Calculated properties

[TASK] interstitial H near the interface between nitrided SiO2 and the polar faces of 4H-SiC, in a-SiO2 at a distance of 0.3 Å from interface 2, where the 4H-SiC (000-1) C face meets nitrided SiO2, attached to 1 N when q = +1 and 1 C when q = -1 (remark: one site in one model; includes a wider rearrangement of the stack; its rebonding leaves an atom further out short of a bond; the same calculation in HSE06 missed its lab check): effective U for charge state 0 = 0.42 eV